DFT results

## amorphous oxide of In and Ga in the atomic ratio 1:2, O atom (neighbours Ga at 1.84 Å (which has 4 O), Ga at 1.84 Å (4 O), Ga at 1.89 Å (5 O)), melt-quench model no. 3, without defects, 1 eV smearing, energy calibration from the experimental ZnO peak position
LAK with a full core hole on r²SCAN geometries results
remark: not checked against measurements; a learned potential made the glass
absolute height of the 1st of 2 peaks in the oxygen K-edge absorption spectrum: 1.30 Mb
oxygen K-edge photoabsorption cross section at peak 2 of 2: 0.32 Mb

## amorphous oxide of In and Ga in the atomic ratio 3:1, mean spectrum of 64 random O atoms, no defects, spectrum broadened by 1 eV and calibrated in energy to the experimental ZnO peak
LAK with a full core hole on r²SCAN geometries results
remark: not checked against measurements; a learned potential made the glass
absolute height of the 1st of 2 peaks in the oxygen K-edge absorption spectrum: 0.95 Mb
oxygen K-edge photoabsorption cross section at peak 2 of 2: 0.67 Mb

## amorphous InGaZnO4 quenched at 3 K/ps, O atom (neighbours Zn at 1.99 Å (which has 4 O), In at 2.04 Å (4 O), In at 2.10 Å (5 O); 2.31 Å from the defect) at an O vacancy (charge +2; the missing O was bonded to 2 In, 1 Ga and 1 Zn; nearest metals In at 2.3 Å, Zn at 2.4 Å, In at 2.4 Å, Ga at 2.7 Å and Zn at 3.2 Å), broadening = 1 eV, energy calibrated to expt. ZnO peak
r²SCAN with half a core hole results
remark: not checked against measurements; a learned potential made the glass
absolute height of the 1st of 4 peaks in the oxygen K-edge absorption spectrum: 0.97 Mb
oxygen K-edge photoabsorption cross section at peak 2 of 4: 0.95 Mb
maximum cross-section of the 3rd of 4 peaks in the O K-edge absorption spectrum: 0.84 Mb
O K-edge XAS intensity at the top of peak 4 of 4 (as a cross section): 0.46 Mb

## amorphous oxide of In and Zn in the atomic ratio 1:5, O atom (neighbours Zn at 1.97 Å (which has 4 O), Zn at 1.98 Å (4 O), Zn at 2.09 Å (4 O), In at 2.10 Å (6 O)), melt-quench model no. 6, without defects, 1 eV smearing, energy calibration from the experimental ZnO peak position
r²SCAN with half a core hole results
remark: not checked against measurements; a learned potential made the glass
absolute height of the 1st of 4 peaks in the oxygen K-edge absorption spectrum: 0.85 Mb
oxygen K-edge photoabsorption cross section at peak 2 of 4: 1.27 Mb
maximum cross-section of the 3rd of 4 peaks in the O K-edge absorption spectrum: 0.43 Mb
O K-edge XAS intensity at the top of peak 4 of 4 (as a cross section): 0.52 Mb

## amorphous multicomponent oxide with In, Ga and Zn cations in a mole ratio of 1:4:1, O atom (neighbours Ga at 1.86 Å (which has 4 O), In at 2.05 Å (5 O), In at 2.16 Å (5 O)), melt-quench model no. 7, without defects, 1 eV smearing, energy calibration from the experimental ZnO peak position
LAK with a full core hole on r²SCAN geometries results
remark: not checked against measurements; a learned potential made the glass
absolute height of the 1st of 4 peaks in the oxygen K-edge absorption spectrum: 0.80 Mb
oxygen K-edge photoabsorption cross section at peak 2 of 4: 1.05 Mb
maximum cross-section of the 3rd of 4 peaks in the O K-edge absorption spectrum: 0.81 Mb
O K-edge XAS intensity at the top of peak 4 of 4 (as a cross section): 0.47 Mb

## amorphous multicomponent oxide with In, Ga and Zn cations in a mole ratio of 2:3:1, O atom (neighbours Ga at 1.92 Å (which has 5 O), In at 2.13 Å (6 O), In at 2.19 Å (6 O), Zn at 2.36 Å (5 O)), 1 eV broadening applied, energies calibrated with the experimental ZnO peak, for defect-free quenched realization 5 after reorganising to a lower-energy structure
r²SCAN with a full core hole results
remark: not checked against measurements; a learned potential made the glass
absolute height of the 1st of 4 peaks in the oxygen K-edge absorption spectrum: 1.11 Mb
oxygen K-edge photoabsorption cross section at peak 2 of 4: 0.62 Mb
maximum cross-section of the 3rd of 4 peaks in the O K-edge absorption spectrum: 0.59 Mb
O K-edge XAS intensity at the top of peak 4 of 4 (as a cross section): 0.42 Mb

## amorphous oxide of Ga and Zn in the atomic ratio 2:1, O atom (neighbours Ga at 1.84 Å (which has 4 O), Ga at 1.84 Å (5 O), Zn at 2.05 Å (4 O)), melt-quench model no. 5, without defects, 1 eV smearing, energy calibration from the experimental ZnO peak position
r²SCAN with half a core hole results
remark: not checked against measurements; a learned potential made the glass
absolute height of the 1st of 2 peaks in the oxygen K-edge absorption spectrum: 0.97 Mb
oxygen K-edge photoabsorption cross section at peak 2 of 2: 1.12 Mb

## amorphous In-Ga-Zn oxide (In:Ga:Zn = 2:1:3), O atom (of a hydroxyl; neighbours In at 2.16 Å (which has 6 O), In at 2.22 Å (5 O), Zn at 2.28 Å (5 O); H at 0.964 Å; 0.96 Å from the defect) at interstitial H (charge +1; as a hydroxyl; nearest metals In at 2.7 Å, In at 2.8 Å, Zn at 2.8 Å, Zn at 2.8 Å and Ga at 3.1 Å), 1 eV broadening, energy scale calibrated to ZnO's measured peak
r²SCAN with half a core hole results
remark: not checked against measurements; a learned potential made the glass; includes a lasting rearrangement of the glass
absolute height of the 1st of 2 peaks in the oxygen K-edge absorption spectrum: 1.10 Mb
oxygen K-edge photoabsorption cross section at peak 2 of 2: 1.13 Mb

## amorphous oxide of In and Ga in the atomic ratio 2:1, O atom (neighbours Ga at 1.87 Å (which has 5 O), In at 2.19 Å (5 O), In at 2.19 Å (6 O)), melt-quench model no. 3, without defects, 1 eV smearing, energy calibration from the experimental ZnO peak position
r²SCAN with a full core hole results
remark: not checked against measurements; a learned potential made the glass
absolute height of the 1st of 3 peaks in the oxygen K-edge absorption spectrum: 1.08 Mb
oxygen K-edge photoabsorption cross section at peak 2 of 3: 0.82 Mb
maximum cross-section of the 3rd of 3 peaks in the O K-edge absorption spectrum: 0.79 Mb

## amorphous In-Ga-Zn oxide (In:Ga:Zn = 2:1:1), O atom (neighbours Ga at 1.88 Å (which has 4 O), Zn at 1.98 Å (4 O), Zn at 2.15 Å (5 O), In at 2.23 Å (6 O)), defect-free, quenched sample 8, 1 eV broadening, energy scale calibrated to ZnO's measured peak
LAK with a full core hole on r²SCAN geometries results
remark: not checked against measurements; a learned potential made the glass
absolute height of the 1st of 3 peaks in the oxygen K-edge absorption spectrum: 1.18 Mb
oxygen K-edge photoabsorption cross section at peak 2 of 3: 0.97 Mb
maximum cross-section of the 3rd of 3 peaks in the O K-edge absorption spectrum: 0.51 Mb

## amorphous oxide of Ga and Zn in the atomic ratio 1:1, mean spectrum of 8 random O atoms, melt-quench model no. 5, without defects, 1 eV smearing, energy calibration from the experimental ZnO peak position
r²SCAN with half a core hole results
remark: not checked against measurements; a learned potential made the glass
cross-section at the top of the only O K-edge NEXAFS peak: 1.12 Mb

## amorphous In-Zn oxide (In:Zn = 2:1), O atom (of a hydroxyl; neighbours In at 2.22 Å (which has 6 O), In at 2.25 Å (6 O), In at 2.37 Å (6 O); H at 0.983 Å; 0.98 Å from the defect) at interstitial H (charge +1; as a hydroxyl; nearest metals In at 2.7 Å, In at 2.8 Å, Zn at 2.8 Å, In at 2.9 Å and In at 3.1 Å), 1 eV broadening, energy scale calibrated to ZnO's measured peak
r²SCAN with half a core hole results
remark: not checked against measurements; a learned potential made the glass
absolute height of the 1st of 2 peaks in the oxygen K-edge absorption spectrum: 0.83 Mb
oxygen K-edge photoabsorption cross section at peak 2 of 2: 1.49 Mb

## amorphous In-Ga-Zn oxide (In:Ga:Zn = 3:1:1), O atom (neighbours Zn at 1.91 Å (which has 4 O), In at 2.04 Å (4 O), In at 2.11 Å (5 O); 2.33 Å from the defect) at an O vacancy (charge 0; the missing O was bonded to 2 In and 2 Zn; nearest metals Zn at 1.5 Å, In at 1.9 Å, In at 2.3 Å, Zn at 2.3 Å and Zn at 3.5 Å), 1 eV broadening, energy scale calibrated to ZnO's measured peak
r²SCAN with half a core hole results
remark: not checked against measurements; a learned potential made the glass; it may ionize in a larger cell
absolute height of the 1st of 3 peaks in the oxygen K-edge absorption spectrum: 1.20 Mb
oxygen K-edge photoabsorption cross section at peak 2 of 3: 0.60 Mb
maximum cross-section of the 3rd of 3 peaks in the O K-edge absorption spectrum: 0.50 Mb

## amorphous oxide of In and Ga in the atomic ratio 1:1, O atom (neighbours Ga at 1.88 Å (which has 4 O), Ga at 1.95 Å (5 O), In at 2.09 Å (5 O)), melt-quench model no. 5, without defects, 1 eV smearing, energy calibration from the experimental ZnO peak position
r²SCAN with a full core hole results
remark: not checked against measurements; a learned potential made the glass
absolute height of the 1st of 3 peaks in the oxygen K-edge absorption spectrum: 1.36 Mb
oxygen K-edge photoabsorption cross section at peak 2 of 3: 0.58 Mb
maximum cross-section of the 3rd of 3 peaks in the O K-edge absorption spectrum: 0.63 Mb

## amorphous multicomponent oxide with In, Ga and Zn cations in a mole ratio of 1:3:6, O atom (neighbours Zn at 1.98 Å (which has 4 O), Zn at 2.03 Å (5 O), Zn at 2.05 Å (4 O), In at 2.18 Å (5 O)), melt-quench model no. 8, without defects, 1 eV smearing, energy calibration from the experimental ZnO peak position
r²SCAN with a full core hole results
remark: not checked against measurements; a learned potential made the glass
absolute height of the 1st of 2 peaks in the oxygen K-edge absorption spectrum: 1.09 Mb
oxygen K-edge photoabsorption cross section at peak 2 of 2: 0.77 Mb

## amorphous oxide of In and Zn in the atomic ratio 5:1, O atom (of a hydroxyl; neighbours In at 2.15 Å (which has 5 O), In at 2.23 Å (5 O), In at 2.44 Å (6 O); H at 0.983 Å; 0.98 Å from the defect) at interstitial H (charge +1; as a hydroxyl; nearest metals In at 2.6 Å, In at 2.8 Å, In at 2.9 Å, In at 2.9 Å and In at 3.1 Å), broadening = 1 eV, energy calibrated to expt. ZnO peak
r²SCAN with half a core hole results
remark: not checked against measurements; a learned potential made the glass
absolute height of the 1st of 3 peaks in the oxygen K-edge absorption spectrum: 0.72 Mb
oxygen K-edge photoabsorption cross section at peak 2 of 3: 1.42 Mb
maximum cross-section of the 3rd of 3 peaks in the O K-edge absorption spectrum: 0.53 Mb

## amorphous oxide of Ga and Zn in the atomic ratio 5:1, O atom (neighbours Ga at 1.82 Å (which has 4 O), Ga at 1.83 Å (4 O), Zn at 2.02 Å (5 O)), melt-quench model no. 3, without defects, 1 eV smearing, energy calibration from the experimental ZnO peak position
LAK with a full core hole on r²SCAN geometries results
remark: not checked against measurements; a learned potential made the glass
absolute height of the 1st of 2 peaks in the oxygen K-edge absorption spectrum: 1.35 Mb
oxygen K-edge photoabsorption cross section at peak 2 of 2: 0.39 Mb

## amorphous In-Ga-Zn oxide (In:Ga:Zn = 4:1:1), O atom (of a hydroxyl; neighbours In at 2.20 Å (which has 6 O), In at 2.21 Å (6 O), In at 2.38 Å (5 O); H at 0.967 Å; 0.97 Å from the defect) at interstitial H (charge +1; as a hydroxyl; nearest metals In at 2.6 Å, In at 2.7 Å, In at 2.7 Å, In at 3.0 Å and In at 3.1 Å), 1 eV broadening, energy scale calibrated to ZnO's measured peak
r²SCAN with half a core hole results
remark: not checked against measurements; a learned potential made the glass
absolute height of the 1st of 2 peaks in the oxygen K-edge absorption spectrum: 1.18 Mb
oxygen K-edge photoabsorption cross section at peak 2 of 2: 1.10 Mb

## amorphous oxide of In and Zn in the atomic ratio 1:1, O atom (neighbours Zn at 1.93 Å (which has 4 O), In at 2.03 Å (4 O), Zn at 2.05 Å (5 O), Zn at 2.08 Å (4 O); 2.42 Å from the defect) at an O vacancy (charge +2; the missing O was bonded to 2 In and 2 Zn; nearest metals In at 2.4 Å, In at 2.7 Å, Zn at 2.7 Å, Zn at 2.7 Å and Zn at 2.7 Å), broadening = 1 eV, energy calibrated to expt. ZnO peak
LAK with a full core hole on r²SCAN geometries results
remark: not checked against measurements; a learned potential made the glass
absolute height of the 1st of 2 peaks in the oxygen K-edge absorption spectrum: 1.01 Mb
oxygen K-edge photoabsorption cross section at peak 2 of 2: 0.55 Mb

## amorphous multicomponent oxide with In, Ga and Zn cations in a mole ratio of 3:2:1, O atom (neighbours Ga at 1.93 Å (which has 4 O), In at 2.18 Å (6 O), In at 2.26 Å (4 O), In at 2.27 Å (6 O); 2.56 Å from the defect) at an O vacancy (charge 0; the missing O was bonded to 2 In and 1 Ga; nearest metals In at 1.5 Å, In at 1.8 Å, Ga at 2.2 Å, In at 3.6 Å and Ga at 3.7 Å), broadening = 1 eV, energy calibrated to expt. ZnO peak
r²SCAN with a full core hole results
remark: not checked against measurements; a learned potential made the glass; the structure isn't a minimum in HSE06
absolute height of the 1st of 3 peaks in the oxygen K-edge absorption spectrum: 0.89 Mb
oxygen K-edge photoabsorption cross section at peak 2 of 3: 0.84 Mb
maximum cross-section of the 3rd of 3 peaks in the O K-edge absorption spectrum: 0.44 Mb

## amorphous multicomponent oxide with In, Ga and Zn cations in a mole ratio of 1:1:2, O atom (neighbours Ga at 1.88 Å (which has 4 O), Zn at 1.94 Å (4 O), Zn at 2.03 Å (5 O), In at 2.26 Å (5 O)), melt-quench model no. 6, without defects, 1 eV smearing, energy calibration from the experimental ZnO peak position
r²SCAN with a full core hole results
remark: not checked against measurements; a learned potential made the glass
absolute height of the 1st of 4 peaks in the oxygen K-edge absorption spectrum: 1.06 Mb
oxygen K-edge photoabsorption cross section at peak 2 of 4: 0.88 Mb
maximum cross-section of the 3rd of 4 peaks in the O K-edge absorption spectrum: 0.89 Mb
O K-edge XAS intensity at the top of peak 4 of 4 (as a cross section): 0.58 Mb

## amorphous Ga-Zn oxide (Ga:Zn = 1:5), O atom (neighbours Ga at 1.83 Å (which has 4 O), Zn at 1.93 Å (4 O), Zn at 1.94 Å (4 O)), defect-free, quenched sample 2, 1 eV broadening, energy scale calibrated to ZnO's measured peak
r²SCAN with a full core hole results
remark: not checked against measurements; a learned potential made the glass
absolute height of the 1st of 3 peaks in the oxygen K-edge absorption spectrum: 1.05 Mb
oxygen K-edge photoabsorption cross section at peak 2 of 3: 0.52 Mb
maximum cross-section of the 3rd of 3 peaks in the O K-edge absorption spectrum: 0.55 Mb